DFT results

NpGe<sub>3</sub> (111) [Pm-3m, no. 221] by RPBE → adsorption energy of H by RPBE 0.25 eV, adsorption energy of OH by RPBE -0.84 eV, adsorption energy of H less that of OH by RPBE 1.10 eV
Cu<sub>6</sub>BaAs<sub>2</sub> [P4/mmm, no. 123] by GGA-PBEsol → volume 16.4 Å³/atom
CdBe4Te5 [I-4] by HSE06+D3 → volume 23.3 Å³/atom
Cu<sub>2</sub>Pt<sub>3</sub> (0001) [R-3m, no. 166] by the study of adsorption in HSE06+D4 (starting from r2SCAN's structures) → adsorption energy of H by HSE06+D4 -0.49 eV, adsorption energy of CO by HSE06+D4 -1.50 eV, adsorption energy of H less that of CO by HSE06+D4 1.02 eV
TbPtIn5 [P4/mmm] by r2SCAN+rVV10 → volume 22.9 Å³/atom
Nb<sub>5</sub>Ge [Cmmm, no. 65] by r²SCAN → volume 17.5 Å³/atom
FeMn<sub>5</sub> (111) [Cmmm, no. 65] by r²SCAN → surface energy 1.99 J/m2
SnAlAgTe<sub>4</sub> [I-4, no. 82] by DD-r2SCANH with spin-orbit coupling → calculated band gap 1.03 eV
Pd<sub>8</sub>Pu [I4/mmm, no. 139] by r²SCAN (remark: the magnetic order is undecided) → largest atomic moment 4.09 μB, magnetisation 0.00 T, size of the spin polarisation at Fermi level 0.00 %, lead of parallel spins over the best other order -1 meV per magnetic atom
ordered In<sub>0.5</sub>Ga<sub>0.5</sub>Bi [I-42d, no. 122] by RPBE (remark: relaxed again to a volume 11% larger than its try's) → adsorption energy of H by RPBE 0.68 eV, adsorption energy of OH by RPBE 0.37 eV, adsorption energy of H less that of OH by RPBE 0.31 eV
AuLa<sub>4</sub>LiO<sub>8</sub> [Cmmm, no. 65] by r²SCAN → density 7.13 g/cm³, energy above competing phases -25 meV/atom, cohesive energy 6.08 eV/atom
YCaF<sub>5</sub> (111) [C2/c, no. 15] by r²SCAN → surface energy 0.55 J/m2
NbCrTe<sub>5</sub> [P2<sub>1</sub>/m, no. 11] by r2SCAN+rVV10 → net moment 0.00 μB/atom
SnHfSrBaO<sub>6</sub> [F-43m, no. 216] by HSE → calculated band gap 5.87 eV
MoZrN<sub>2</sub> [R-3m, no. 166] by r²SCAN → shear modulus 117 GPa, Young's modulus 311 GPa
chalcopyrite ZnGeP<sub>2</sub> by r2SCAN+rVV10 → density 4.21 g/cm³, energy above competing phases -46 meV/atom, cohesive energy 3.49 eV/atom; vs experimental value: density = 4.17 g/cm³ (chalcopyrite)